Calculated properties

Within r2SCAN meta-GGA, K2SrTeI2 (Ibam, No. 72) is found to have a volume of 41.8 Å³ per atom. Within r²SCAN+rVV10, YAuTe2 (Cm) is found to have a volume of 29.9 Å³ per atom.